When Li2Ge3Br8 in C2/m is calculated with r2SCAN+rVV10, the cell volume per atom is 26.8 Å3/atom. When TiMgNaCl6 in C2/c is calculated with r2SCAN+U, the cell volume per atom is 23.8 Å3/atom. We ran r2SCAN+U on Mn3CoLa4O12 in P-1 and found that its cell volume per atom is 12.0 Å3/atom. We ran r2SCAN on Mn5MgP3 in Cmcm and found that its cell volume per atom is 15.3 Å3/atom.